First-principles data

DFT-r2SCAN gives polar orthorhombic Hf0.5Zr0.5O2 (space group 29) with cation-site Be at 3.12% and compensating O vacancies on 1.56% of the O sublattice ((111)-oriented film at 0% epitaxial strain, biaxial, one Zr16Hf15BeO63 special quasirandom structure, uniform switching in which polar layers become spacers and vice versa) (remark: the same calculation in r2SCAN+rVV10 missed its lab check; real films switch at far lower fields) an intrinsic coercive field from the path's steepest slope (forward) of 11.4 MV/cm and an intrinsic coercive field from the path's steepest slope (backward) of 11.1 MV/cm.

HSE06 on r2SCAN+rVV10 geometries predicts that polar orthorhombic HfO2 (space group Pca2_1) with compensating V_O on 3.12% of O sites and La on 12.5% of cation sites, the dopants filling adjacent cation planes normal to the b axis in turn (no applied stress or strain, modeled with a Hf28La4O62 cell) (remark: not checked against measurements) has a calculated band gap (counting any defect levels) of 4.97 eV.

rev-vdW-DF2 gives the band of the Hf-N stretch of N bonded to two C and Hf (mixed with the rock of CH3 bonded to C; the highest in wavenumber of 3 such; one mode per cell) at the reacting site after the step O-H* + Hf(NEtMe)4 → O-Hf(NEtMe)3* + HNEtMe on Ge(100)-(2×1), with one OH and one H on each dimer, and every OH on the same side of the row (1.3 nm² cell) (remark: not checked against measurements; the product may have lower forms) an infrared intensity (per cell, field normal to the surface) of 1.9 km/mol.

DFT-r2SCAN gives an O atom (bonded to 1 In and 2 Ga; 1.73 Å from the defect) at an O vacancy holding two H (charge +2; as one H on metal and a hydroxyl; the missing O was bonded to 1 In and 2 Ga; nearest metals Ga at 1.8 Å, In at 2.2 Å, Ga at 2.5 Å, Ga at 3.4 Å and Ga at 3.8 Å) in amorphous multicomponent oxide with In, Ga and Zn cations in a mole ratio of 2:3:1 (remark: such values missed their lab check; a learned potential made the glass) a quadrupole coupling C_Q of ¹⁷O of -3.40 MHz and a field-gradient asymmetry η of 0.47.

ωB97M-V//ωB97X-D3(BJ) predicts that the gas-phase protolysis Ti(CH3)Cl3 + CH3CH(CH3)OH → Ti(CH3CH(CH3)O)(CH3)Cl2 + HCl has a Eckart tunneling factor at the highest transition state (100 °C) of 1.3, a Eckart tunneling factor at the highest transition state (200 °C) of 1.2, a Eckart tunneling factor at the highest transition state (300 °C) of 1.1 and a Eckart tunneling factor at the highest transition state (400 °C) of 1.1.

r2SCAN+rVV10 predicts that polar orthorhombic (Pca21) ZrO2 with Zn on 3.12% of the cation sites and W on 3.12% of the cation sites (stress-free, one quasi-random Zr30ZnWO64 cell, uniform polarization reversal through the tetragonal structure) has a mean travel of the anions relative to the cations of 0.563 Å and an effective charge of an anion over its travel of -1.98 e.

RPBE on r2SCAN geometries gives the recoil ejection of O from the surface of monolayer of MoS2, then modified (S replaced by 2 O: 2.9 per nm²) (kick along the outward normal to the O atom, which has 1 O-Mo bond to the surface and is outermost, 1.40 nm² cell at 0 K) (remark: not checked against measurements) a frozen-atom removal energy (to take neutral O far away with every atom frozen) of 6.40 eV.

r2SCAN+rVV10 gives the reaction Al-O-H* + SiH(NMe2)3 → Al-O-SiH(NMe2)2* + HNMe2 (next cycle's ligand exchange; following O-H* + AlMe3 → O-AlMe2* + CH4 and then O-AlMe2* + H2O → O-AlMe(OH)* + CH4 and then O-AlMe(OH)* + H2O → O-Al(OH)2* + CH4; the grafted Al is bonded to one O and one OH of the surface) on OH-terminated α-cristobalite SiO2(101) with 4.9 OH nm⁻² as single silanols (cell area 1.63 nm²) (remark: this method missed its lab check on barriers; the saddle covers only part of the step; the starting surface has a lower form) an activation barrier (from the adsorbed state) of 0.81 eV, a transition-state energy (relative to the separated reactants) of -0.30 eV, a reverse barrier (from the adsorbed products) of 1.12 eV and an overall barrier (largest rise from any state to a later one, desorption included) of 0.81 eV.

PBE0-D3(BJ) on r2SCAN+rVV10 geometries gives the reaction Al-O + CH3OH → Al-OCH3 + H-O of one molecule with one Al-O bond in amorphous LaAlO3 (at one 1.72 Å bond picked as typical, with the attacked Al bonded to 4 O, and the leaving O to 1 Al and 2 La at angles of 127° and 127° to the bond) (remark: a learned potential made the glass) a calculated gap of the cell at Γ (before the molecule comes) of 6.04 eV.

harmonic transition-state theory on RPBE//rev-vdW-DF2 gives SiH(CH3)3* → Si(CH3)3* + H* on Ru(0001) precovered with 9.8 O/nm² (supercell area of 1.02 nm²) (remark: may be too fast, as any rise to the separated fragments isn't counted) a log10 of the forward rate constant in s⁻¹ (200 °C) of 6.5, a log10 of the forward rate constant in s⁻¹ (300 °C) of 7.5 and a log10 of the forward rate constant in s⁻¹ (400 °C) of 8.1.

PBEsol ΔSCF on r2SCAN+rVV10 geometries predicts that a Cl atom (in Cl3Si; bonded to Si, and to Ti of the surface; Cl-Si 2.18 Å, Cl-surface Ti 2.66 Å) of the adsorbed product of the step Si2Cl6 → SiCl3* + SiCl3* (SiCl3 = trichlorosilyl) on bare r-TiO2(110) (rutile phase) (0.87 nm⁻² coverage) (remark: not checked against measurements; the product may have lower forms) has a core-level Cl 2p3/2 binding-energy shift (relative to Cl bonded to Si in gaseous Si2Cl6) of -1.78 eV.

PBEsol on r2SCAN geometries predicts that Nb diffusion via vacancies in IrAl (No. 221) (on the Ir sublattice, in a pair with one Ir vacancy) has a magnetic moment of Nb (at the transition state) of 0 μB.

G0W0@ωB97X-D3(BJ)//ωB97X-D3(BJ) predicts that gaseous Ta(NtBu)F2 (name: (tert-butylimido)difluorotantalum) (remark: not checked against measurements) has a binding energy of occupied level 13 (counted from the highest, with levels of like energy grouped) of 15.8 eV, a binding energy of occupied level 14 (counted from the highest, with levels of like energy grouped) of 15.8 eV, a binding energy of occupied level 15 (counted from the highest, with levels of like energy grouped) of 16.3 eV, a binding energy of occupied level 16 (counted from the highest, with levels of like energy grouped) of 17.9 eV, a binding energy of occupied level 17 (counted from the highest, with levels of like energy grouped) of 22.4 eV and a binding energy of occupied level 18 (counted from the highest, with levels of like energy grouped) of 23.0 eV.

DFT-r2SCAN predicts that tantalum(III) nitride (No. 189) (ε phase, uniaxial tension along [10-10], other stresses relaxed) has a transverse strain (along [-12-10], at 15% tensile strain) of -5.6 %, a transverse strain (along [-12-10], at 17.5% tensile strain) of -6.8 %, a transverse strain (along [-12-10], at 20% tensile strain) of -8.3 %, a transverse strain (along [-12-10], at 22.5% tensile strain) of -10.2 % and a transverse strain (along [-12-10], at 25% tensile strain) of -14.1 %.

HSE06 + one-dimensional multiphonon theory predicts that Tc incorporated on the In sublattice in bixbyite diindium trioxide (No. 206) (In site with O coordination number 6 and average bond distance 2.19 Å, supercell moment 2 μB for charge +2, 3 μB for charge +1, metastable atomic arrangement for charge +1) (remark: the host also self-traps holes; the repulsion is overstated; such values missed their lab check badly, and real capture can be far faster) has a direct multiphonon capture cross-section at 300 K (hole capture at charge +1) of 9.7e-22 cm², a direct multiphonon capture cross-section at 150 K (hole capture at charge +1) of 1.2e-23 cm², a direct multiphonon capture cross-section at 450 K (hole capture at charge +1) of 9.2e-21 cm², a direct multiphonon capture coefficient at 300 K (hole capture at charge +1) of 5.1e-15 cm³/s and an activation energy of the capture cross-section near 300 K (hole capture at charge +1) of 0.15 eV.

harmonic transition-state theory on rev-vdW-DF2 predicts that the reaction H2* → 2 H* on Al/Sc-terminated Al3Sc(111) precovered with 8.6 Cl per nm² (1.16 nm² cell) (remark: this method missed its lab check on clean surfaces' barriers) has a log10 of the forward rate constant in s⁻¹ (200 °C) of 4.5, a log10 of the forward rate constant in s⁻¹ (300 °C) of 5.3, a log10 of the forward rate constant in s⁻¹ (400 °C) of 5.9, a log10 of the backward rate constant in s⁻¹ (300 °C, per site at unit coverages) of 4.4 and a log10 of the reaction probability per collision from the gas (300 °C, if the layer doesn't block it) of -6.0.

HISS gives interstitial H near the interface of amorphous Al2O3 on ZnO(11-20) (1.9 Å into the amorphous Al2O3 from interface 1, bonded to 1 O at charge +1, bonded to 1 Al at charge -1, Fermi level at the VBM of ZnO, against H2 molecules) (remark: one site in one model; not checked against measurements) a formation energy (charge +1) of -3.62 eV, a formation energy (charge 0) of 2.49 eV and a formation energy (charge -1) of 4.71 eV.

PBEsol on r2SCAN geometries predicts that Bi incorporated on the Ti sublattice in titanium trialuminide (No. 139) (rich limits from the elemental reference phases or the onset of spontaneous vacancy formation, neglecting secondary compound phases) (remark: not checked against measurements) has a solution energy (Ti-rich, Bi from bulk Bi) of 3.83 eV and a solution energy (Al-rich, Bi from bulk Bi) of 2.21 eV.

DFT-r2SCAN gives Ti diffusion along the Σ17 (530)[001] symmetric tilt grain boundary in bcc Mo (remark: this method missed its lab check; may depend on the cell's width) a migration barrier of the Ti interstitial or interstitialcy (along [3-50]) of 1.93 eV.

r2SCAN+rVV10 predicts that Br incorporated on the S sublattice in B1 lead monosulfide has a Bader charge of the Br atom (defect charge +1) of -0.64 e.

LAK on r2SCAN geometries gives an O atom (bonded to 1 In, 1 Ga and 1 Zn; 2.86 Å from the defect) at interstitial H (charge -1; as H on metal; nearest metals In at 1.8 Å, Zn at 2.5 Å, Ga at 2.9 Å, In at 3.1 Å and Ga at 3.1 Å) in amorphous InGaZnO4 (cooled at 3 K/ps) (remark: such values missed their lab check; a learned potential made the glass; usually not the lowest form at this charge; includes a lasting rearrangement of the glass) a quadrupole coupling C_Q of ¹⁷O of -3.49 MHz.

HISS predicts that O-site N near the a-HfO2/a-InGa3Zn2O8 interface (z = 1.9 Å into a-HfO2 (z = 0 at interface 1), bonding neighbors: 3 Hf, 1 Zn) (remark: one site in one model; a metastable level in HSE06; includes a wider rearrangement of the stack; the same calculation in HSE06 missed its lab check) has a transition level above valence band of amorphous InGa3Zn2O8 (+2/+1) of 2.70 eV.

PBE0-D3(BJ)/SMD//B3LYP-D4 predicts that the aqueous oxidation of Si(OH)2F-CH3 (low-k organosilicate cluster model) at its Si-C bond by peracetic acid (PAA) (with 3 extra water molecules treated explicitly, 1 mol L⁻¹ etchant, oxidation via a multistep mechanism) (remark: this method missed its lab check; the change with temperature is unreliable; B3LYP-D4 and ωB97M-V disagree, so the saddle may be misplaced) has a log10 of the Eyring rate per bond in s⁻¹ (80 °C, 1 mol/L of etchant) of -7.4.

DFT-r2SCAN predicts that a substrate-free layer, 0.83 nm thick, parallel to the (110) plane of osmium monosilicide (No. 221) (4-layer slab at 300 K, current in the [001] direction) (remark: not checked against measurements) has a ballistic conductance per width (Fermi level shifted by -0.2 eV) of 8.12 G₀/nm, a ballistic conductance per width (Fermi level shifted by -0.1 eV) of 7.85 G₀/nm, a ballistic conductance per width (Fermi level shifted by +0.1 eV) of 8.60 G₀/nm and a ballistic conductance per width (Fermi level shifted by +0.2 eV) of 8.35 G₀/nm.